- CuAlSeS [Cc]: r2SCAN α_a (300 K) 10.3 10⁻⁶/K, linear thermal expansion coefficient α_b at room temperature 10.8 10⁻⁶/K, α_c(300 K) 6.9 10⁻⁶/K